Computed values

perovskite CdSnO₃ by OFR2 (remark: doubtful: it includes the strain energy of another functional's geometry) => E_form -1.53 eV/atom
K4Ta3BiO12 (Im-3m) by BLYP (remark: doubtful: it includes the strain energy of another functional's geometry) => E_form -2.45 eV/atom
Ag2HgGeSe3Te (Cm) by PBEsol => E_form -0.14 eV/atom
Ti₈ZnSb₂ (#12) by MACE-MPA-0 (machine-learned potential) => E_form -0.23 eV/atom